Simulation summary

Formula; Symmetry; Functional; Formation energy [eV per atom]
ordered Hf0.375Zr0.625Si; Pm; GGA-PBE; -0.9